crystal	symmetry	case	measured	functional	remark	result
orthorhombic InCa2	Pnma	(102) facet	-	r2SCAN+rVV10	perhaps lowered by a distortion	E_surf 0.79 J/m²
orthorhombic GaY	Cmcm	-	-	DFT-r2SCAN	-	K_0 72 GPa
tetragonal GaAg2BS4	I-4	(101) facet	-	r2SCAN+rVV10	-	E_surf 0.52 J/m²
Pr2Rh3Ge	R-3m	(11-26) surface	-	DFT-r2SCAN	-	work function 3.21 eV
wurtzite ZnSe	-	-	ZnSe (cubic, F-43m): electronic permittivity 5.9	DFT-r2SCAN	-	optical dielectric constant calculated with r2SCAN 6.30
tetragonal Pt2MnSc	P4/mmm	(111) facet	-	DFT-r2SCAN	-	work function 4.23 eV
monoclinic Ge2SiS6	C2/c	-	-	r2SCAN+rVV10	-	mass density 2.87 g cm⁻³; energy relative to competing phases 48 meV/atom; atomization energy per atom 3.94 eV per atom
MgZrN2	I41/amd	-	-	G0W0@r2SCAN	-	offset of the lowest direct bandgap above the fundamental bandgap in one-shot GW before excitonic corrections 0.00 eV
GdFe2SiC	Cmcm	-	-	DFT-r2SCAN	-	volume 13.8 Å^3/atom
Mn3Fe9Rh	P1	-	-	DFT-r2SCAN	-	maximum local magnetic moment 3.34 Bohr magnetons; magnetisation μ_0M 2.05 T; absolute spin polarisation at the Fermi level 29 %
trigonal Be2CaN2	P-3m1	-	-	DFT-r2SCAN	-	modulus of rigidity 147 GPa; elastic modulus 339 GPa
orthorhombic GaZn2O2N	Cmc2_1	neutral zinc vacancy defect (Vac_{Zn})	-	DFT-r2SCAN	-	ΔM_tot per vacancy 1.31 Bohr magnetons
Gd3Y5O12	P1	interstitial B	-	DFT-r2SCAN	-	binding energy of a single interstitial B atom -3.31 eV; lattice volume expansion due to a single boron interstitial 7.1 Å^3; change in total cell magnetisation on addition of one boron atom -1 Bohr magnetons
tetragonal Ga2Nb3	P4/mbm	dilute Pb solute	-	DFT-r2SCAN	-	solution energy of Pb 1.27 eV; Pb solution enthalpy at saturation 1.28 eV; ΔV_rel(Pb) 10.4 Å^3; E_bind(Pb–vac) 0.86 eV
L10 NiFe	P4/mmm	-	-	PET-OMATPES scaled to r2SCAN, in a cluster expansion on structures that the potential relaxed and DFT didn't	-	order–disorder T_c (MLIP cluster expansion, rescaled to DFT) 1060 K; temperature of complete disorder from a cluster expansion fitted to a machine-learned potential and scaled to DFT 1080 K; antisite concentration at 1000 K from a DFT-scaled cluster expansion of a machine-learned potential 13.4 %; DFT-scaled ordering energy (ML potential cluster expansion) 64 meV/atom
Sc3SbTe2	Immm	-	-	r2SCAN+rVV10	-	elongation of the equilibrium crystal shape 1; equilibrium morphology flatness 1.02; surface energy weighted by Wulff facet area fractions 0.602 J/m²; 5 nm particle formation energy -1.130 eV per atom; Wulff shape sphericity Ψ 0.82
tetragonal Mg6LaGe2	P4/mmm	-	-	DFT-r2SCAN	-	net spin moment 0.00 μB per atom
YUPd6	P4/mmm	-	-	DFT-r2SCAN	-	mass density 11.55 g cm⁻³; energy relative to competing phases -6 meV/atom; atomization energy per atom 5.07 eV per atom; DOS at E_F 0.31 per eV per atom
triclinic Fe9Ca4O17	P1	-	-	r2SCAN+U	-	volume 11.9 Å^3/atom
antiperovskite Sr3PbO	Pm-3m	(110) surface	-	r2SCAN+rVV10	-	work function 1.94 eV
tetragonal PtHf5	P4/mmm	(103) facet, slab: large	-	the study of adsorption in BEEF-vdW (on RPBE's structures)	-	standard deviation of the oxygen adsorption energy over the BEEF-vdW ensemble 0.24 eV
tetragonal LaVO4	I41/amd	Co on V's site	-	r2SCAN, against HSE06's band edges	-	donor ionization energy 3.33 eV; defect emission peak energy 1.45 eV; classical capture barrier 0.45 eV
tetragonal Al2Fe5Ge	I4/mmm	-	-	DFT-r2SCAN	-	mass density 6.74 g cm⁻³; energy relative to competing phases 50 meV/atom; atomization energy per atom 4.43 eV per atom; DOS at E_F 0.55 per eV per atom
tetragonal Al2Pt2Ca	P4/nmm	(001) facet	-	the study of adsorption in HSE06+D4 (starting from r2SCAN's structures)	on one of two sides that nearly tie	adsorption energy ΔE_H calculated with HSE06+D4 -0.466 eV; HSE06-D4 adsorption energy of H relative to that of CO 0.73 eV
Ca2In3Sn3	Pmmm	-	-	DFT-r2SCAN	-	mass density 6.18 g cm⁻³; energy relative to competing phases 42 meV/atom; atomization energy per atom 3.04 eV per atom; DOS at E_F 0.48 per eV per atom
tetragonal Ni4Si	I4/m	-	-	DFT-r2SCAN	-	K_0 237 GPa
C15 LaNi2	Fd-3m	-	-	DFT-r2SCAN	-	r.m.s. velocity on the Fermi surface 4.22 10⁵ m/s; a-axis plasma frequency 3.67 eV; plasma frequency along the b axis 3.67 eV; ω_p,c 3.67 eV
rhombohedral ordered ZnTe0.5Se0.5	R3m	-	ZnTe0.5Se0.5 (alloy, F-43m): band gap 2.3 eV	DD-r2SCANH with spin-orbit coupling	-	calculated energy band gap 1.51 eV
orthorhombic TaHfC	Pnma	interstitial fluorine (F_{i})	-	DFT-r2SCAN	-	binding energy of a single interstitial F atom 2.52 eV; lattice volume expansion due to a single fluorine interstitial 5.2 Å^3; change in total cell magnetisation on addition of one fluorine atom 0.00 Bohr magnetons
cubic AuGe63	P-43m	-	-	DFT-r2SCAN	-	calculated energy band gap 0.00 eV
cubic IrNi4Zr	F-43m	-	-	DFT-r2SCAN	-	modulus of rigidity 112 GPa; elastic modulus 289 GPa
cubic AlNi6Si	Fm-3m	-	-	DFT-r2SCAN	-	formation energy from the elements -0.42 eV per atom